Calculated properties

HBr on unpassivated IrO2(110), coverage 0.83 per nm², reacted: split into Br (on Ir) and H (on O), 1 Br-H bond opened
functional: RPBE
remark: the thin slab distorts
shortest bond from adsorbate Br to surface Ir: 2.47 Å